Computed values

r2SCAN with semicore states run on amorphous InGaZnO4 of low density (5.24 g/cm³), Ga atom (bonded to 5 O at 1.87 to 2.05 Å), defect-free, quenched sample 6 (remark: such values missed their lab check; a learned potential made the glass) finished: C_Q (e²qQ/h) of ⁷¹Ga = -9.1 MHz
rev-vdW-DF2 run on O-precovered Ir(111) (9.7 O per nm²) with adsorbed O₃, 1.03 nm² of surface per periodic cell (remark: this method missed its lab check on clean surfaces; the layer rearranges into a higher form than its reference, and a lower one may exist; it may split as it lands; an adsorbed state may be short-lived; the search may have missed a lower arrangement of the layer) finished: E_ads − E_ads(clean surface), positive if weaker = 1.09 eV
r2SCAN+rVV10 run on clean Ru(0001), bis(cyclopentadienyl)ruthenium adsorbed on a full inhibitor layer of butanethiol (bound by BuSH → C4H9S* + ½ H2; 5.7 per nm²), less one molecule per cell,, cell footprint 1.57 nm² (remark: not checked against measurements) finished: adsorption energy for molecular (undissociated) adsorption, negative if favorable = -0.58 eV
r2SCAN run on SiC [No. 216], sheared along [11̄0] on (111), cell otherwise free to relax finished: ΔV/V_0 at shear strain γ = 1.4% = 0.0 %, ΔV/V_0 at shear strain γ = 3.5% = 0.0 %, ΔV/V_0 at shear strain γ = 7% = -0.1 %, ΔV/V_0 at shear strain γ = 10.5% = -0.2 %, ΔV/V_0 at shear strain γ = 14% = -0.4 %, ΔV/V_0 at shear strain γ = 17.5% = -0.7 %
r2SCAN with semicore states run on amorphous mixed oxide of indium, gallium and zinc in the atomic proportions 4:1:1, O atom (bonded to 3 In and 1 Zn at 2.06 to 2.29 Å), sample 2, generated by quenching, no defect introduced (remark: such values missed their lab check; a learned potential made the glass) finished: ¹⁷O QCC (C_Q) = -3.42 MHz
PBE0-D3(BJ)//ωB97X-D3(BJ) run on e + AlF(OH) → OH + AlF+ + 2e (dissociative ionization, gas phase) (remark: not checked against measurements) finished: thermochemical threshold at 0 K = 12.88 eV
scalar-relativistic r2SCAN run on an isolated pair of neutral Mn and Tl atoms, lowest electronic state found finished: energy of the second-lowest electron configuration found relative to the lowest at r = 1 Å = 0.21 eV, energy of the second-lowest electron configuration found relative to the lowest at r = 1.1 Å = 0.04 eV, energy of the second-lowest electron configuration found relative to the lowest at r = 1.2 Å = 0.27 eV, energy of the second-lowest electron configuration found relative to the lowest at r = 1.3 Å = 0.04 eV, energy of the second-lowest electron configuration found relative to the lowest at r = 1.4 Å = 0.31 eV, energy of the second-lowest electron configuration found relative to the lowest at r = 1.5 Å = 0.21 eV
RPBE on rescaled r2SCAN geometries run on NbAs [No. 109], suspended (001)-oriented film, 1.18 nm in thickness,, 8-atomic-layer asymmetric slab, ordered O adsorption on the Nb-terminated top side at 8.3 × 10¹⁴ atoms/cm², 300 K, conduction along the low-conductance in-plane <100> axis (remark: not checked against measurements) finished: Sharvin conductance per unit width with E_F shifted by -0.2 eV = 6.31 G₀/nm, Sharvin conductance per unit width with E_F shifted by -0.1 eV = 5.70 G₀/nm, Sharvin conductance per unit width with E_F shifted by +0.1 eV = 3.85 G₀/nm, Sharvin conductance per unit width with E_F shifted by +0.2 eV = 3.83 G₀/nm